Simulation summary

Q: What does r²SCAN+D3(BJ) give for Sr3Ca5 [I4/mmm]?
A: The B0 is 16 GPa.

Task: estimate the GGA-PBEsol result for cubic HgPb3S4 [Pm-3m, #221].
Answer: B0 62 GPa

Q: What does GGA-PBEsol give for orthorhombic ordered Sn0.5Si0.5O2 [Pnc2, #30]?
A: The B0 is 215 GPa.

Q: What does GFN1-xTB (tight binding) give for monoclinic Ti6CN5 [P2/m, #10]?
A: The B0 is 241 GPa.

Task: estimate the MACE-MPA-0 (machine-learned potential) result for Sn2Si4C5Ge [P3m1].
Answer: B0 141 GPa

Q: What does SevenNet-l3i5 (machine-learned potential) give for monoclinic ordered In2S2.5Se0.5 [C2, #5]?
A: The B0 is 68 GPa.

Q: What does SevenNet-0 (machine-learned potential) give for Ba2Ca2LiMg3Zn4 [Pm]?
A: The B0 is 25 GPa.

Task: estimate the PET-OMAD-S (machine-learned potential) result for TiAgAl2 [P4/mmm].
Answer: B0 106 GPa